HSE06 on r2SCAN geometries predicts that an O atom (bonded to 2 In and 2 Zn; to 2 In and 1 Zn without the defect; 3.14 Å from the defect) at interstitial H (charge -1; as a hydroxyl; nearest metals In at 2.6 Å, In at 2.6 Å, Zn at 2.7 Å, In at 2.8 Å and In at 2.8 Å) in In-Ga-Zn oxide (amorphous, 4:1:1 metal atomic ratio) (remark: such values missed their lab check; a learned potential made the glass; metals trap two of the electrons, and in HSE06 such forms are almost never as stable as charge +1) has a ¹⁷O quadrupole coupling C_Q (eQV_zz/h) of 3.28 MHz.

DFT (r2SCAN) predicts that a Ga atom (bonded to 5 O; 2.83 Å from the defect) at interstitial H (charge -1; as H on metal; nearest metals Ga at 1.5 Å, Ga at 2.8 Å, Ga at 3.1 Å, Ga at 3.3 Å and In at 3.4 Å) in In-Ga-O in the amorphous phase (In:Ga at. ratio 1:5) (remark: such values missed their lab check; a learned potential made the glass; usually not the lowest form at this charge) has a ⁷¹Ga quadrupolar coupling constant C_Q of 13.6 MHz and an asymmetry parameter of the nuclear quadrupole interaction of 0.21.

r2SCAN+rVV10 predicts that the etch step ClF3(g) → ClF2 (on 1 Ge) + F (on 1 Ge) (ClF3 breaking its Cl-F bond) on bare Ge(100), with buckled dimers (p(2×2)) (1.28 nm² cell) (remark: not checked against measurements) has a ΔE_rxn from isolated reactants to product of -5.45 eV.

PBEsol (partly with r2SCAN force constants) + T-matrix and Boltzmann transport gives C on O's site in bixbyite In2O3 [Ia-3] (charge -1, 1 unpaired electron, no free-carrier scattering, 1e20 defects/cm³) (remark: the same calculation in r2SCAN missed its lab check on dopants that give free carriers; leaves out scattering by the defect's spin or reorientation; the change in the bonds probably reaches beyond the atoms calculated) a mode-averaged phonon scattering rate at 0.5 THz due solely to defect-induced mass disorder of 2e-05 ns⁻¹, a mode-averaged phonon scattering rate at 1 THz due solely to defect-induced mass disorder of 0.00031 ns⁻¹, a mode-averaged phonon scattering rate at 1.5 THz due solely to defect-induced mass disorder of 0.0015 ns⁻¹, a mode-averaged phonon scattering rate at 2 THz due solely to defect-induced mass disorder of 0.0046 ns⁻¹, a mode-averaged phonon scattering rate at 3 THz due solely to defect-induced mass disorder of 0.015 ns⁻¹ and a mode-averaged phonon scattering rate at 4 THz due solely to defect-induced mass disorder of 0.018 ns⁻¹.

transition-state theory on ωB97M-V//r2SCAN+rVV10 gives the reaction O-[C5H13O2Si]* + HfCl4 → O-HfCl3* + [C5H13O2Si]Cl at a full inhibitor layer of trimethoxy(propyl)silane (bound by Si(nPr)(OMe)3 + H* → SiC5H13O2* + CH4O; 2.8 per nm²), less one molecule per cell, on amorphous SiO₂ surface bearing 4.1 OH groups per nm² (1.45 nm² supercell, gas pressure 10 Pa) (remark: not checked against measurements; an unconfirmed saddle; one patch of a glass that a learned potential made; the slab has a lower form; with estimated vibrations) a log10 of the first-order rate constant for reaction of the adsorbed species, in s⁻¹, at 250 °C of -6.5.

hybrid DFT (HSE06) gives the Ge–vacancy pair (V_Si–Ge_Si) in Si (charge +1, spin 1/2, about Cs symmetry, nucleus: Si with 4 Si at 2.36 Å, 5.92 Å from the atom with the most spin) (remark: sensitive to the k-mesh; the isotropic part lacks core polarization) a ²⁹Si principal hyperfine coupling constant (smallest in magnitude) of -8.94 MHz, a ²⁹Si A-tensor principal component of second-largest magnitude of -9.32 MHz and a ²⁹Si A-tensor eigenvalue of greatest magnitude of -15.2 MHz.

r2SCAN+rVV10//rev-vdW-DF2 gives atomic H adsorbed on Rh(111) precovered with 23.8 B per nm² (1.01 nm² cell) (remark: the same calculation in rev-vdW-DF2 missed its lab check on clean surfaces; the surface itself rearranges; the layer rearranges into a lower form than its reference; the layer has a lower arrangement that the search missed; the slab's lower magnetic state isn't used) a formation energy relative to H₂(g) of -0.70 eV and a change in adsorption energy relative to the clean surface (positive = weaker binding) of -0.07 eV.

ωB97M-V//ωB97X-D3(BJ) gives the gas-phase dissociation BBr3(PMe3)⁺ → BBr3⁺ + PMe3 (remark: not checked against measurements) an E_diss at 0 K of 3.05 eV.

DFT (PBEsol) predicts that cubic ZrP (at the r2SCAN equilibrium geometry) has an average carrier speed at the Fermi level of 8.18 ×10⁵ m/s.

transition-state theory on r2SCAN+rVV10 gives the reaction Hf(NEtMe)4 → HfC12H32N4(H)* (in which the surface's O-H bond parts, with what it took from the surface in brackets; Hf(NEtMe)4 = tetrakis(ethylmethylamido)hafnium) at a full inhibitor layer of acetic acid (bound by AcOH + OH* → C2H3O2* + H2O; 6.7 per nm²), less one molecule per cell, on amorphous HfO₂ surface bearing 6.7 OH groups per nm² (1.19 nm² supercell, gas pressure 10 Pa) (remark: not checked against measurements; crowded by its periodic images; one patch of a glass that a learned potential made; with estimated vibrations) an Arrhenius activation energy at 250 °C, relative to the adsorbed state of 0.78 eV, a log10 of the frequency factor for reaction of the adsorbed molecule in s⁻¹ at 250 °C of 13.1, a log10 of the first-order rate constant for reaction of the adsorbed species, in s⁻¹, at 250 °C of 5.6 and a lg(r_f / s⁻¹) per site, reverse reaction excluded, T = 250 °C of -5.8.

scalar-relativistic CCSD(T) gives the C–Sr pair (neutral atoms, isolated) (zero of energy at infinitely separated atoms, lowest electronic state obtained) (remark: not checked against measurements) a pair potential V(r) at r = 1.5 Å of 3.876 eV, a pair potential V(r) at r = 1.6 Å of 2.289 eV, a pair potential V(r) at r = 1.8 Å of 0.606 eV and a pair potential V(r) at r = 2 Å of -0.866 eV.

RPBE + defect scattering theory gives H in an interstitial position in Mo [Im3̄m] a Δρ_0/c in the dilute limit of 0.629 μΩ cm per at.%.

transition-state theory on r2SCAN+rVV10 predicts that the reaction [C5H9O2]* + HfCp(NMe2)3 → NMe2* + [C5H9O2]Hf(C5H5)(NMe2)2* (HfCp(NMe2)3 = (cyclopentadienyl)tris(dimethylamido)hafnium) at a full inhibitor layer of pivalic acid (bound by tBuCOOH → C5H9O2* + ½ H2; 3.8 per nm²) on bare Ru(0001) (1.57 nm² cell, gas at 10 Pa) (remark: not checked against measurements; from a constrained structure, not a true saddle; the final products' energy is unknown; with estimated vibrations) has a log10(r_net / s⁻¹) per site at 150 °C, competing reactions neglected of -47.2, a log10(r_net / s⁻¹) per site at 250 °C, competing reactions neglected of -39.5 and a log10(r_net / s⁻¹) per site at 350 °C, competing reactions neglected of -34.3.

r2SCAN+rVV10 gives the tetragonal polymorph of ZrO₂ (P42/nmc) with 6.25% of its cation sites taken by Y and 6.25% by Nb (lattice-matched to the polar phase's (001) plane under -2% biaxial strain, own minimum-energy orientation, cation disorder from a single Zr₂₈Y₂Nb₂O₆₄ SQS) a density of 6.109 g/cm³ and an effective phonon frequency of the polar modes of 235 cm^-1.

a collision-limit estimate on ωB97M-V//PBE0-D3(BJ) gives the gas-phase reaction Nb(NtBu)(OH)3 → Nb(NtBu)(OH)2 + OH (remark: not checked against measurements) an upper limit of log10 k∞ (k∞ in s⁻¹) at 200 °C of -34.6, an upper limit of log10 k∞ (k∞ in s⁻¹) at 300 °C of -25.2 and an upper limit of log10 k∞ (k∞ in s⁻¹) at 400 °C of -18.7.

r2SCAN+rVV10 gives the reaction Hf(NMe2)4 → C8H23HfN4* + H* (by C-H scission; Hf(NMe2)4 = tetrakis(dimethylamido)hafnium) at a full inhibitor layer of 3-hexyne (bound by hexyne → C6H9* + H*; 2.6 per nm²) on bare C54-TiSi2(001) (1.57 nm² cell) (remark: the slab has a lower form) an interatomic distance between the reacting carbon and hydrogen atoms at the transition state of 2.13 Å, an interatomic distance between the reacting hydrogen and titanium atoms at the transition state of 1.92 Å and an interatomic distance between the reacting carbon and silicon atoms at the transition state of 3.68 Å.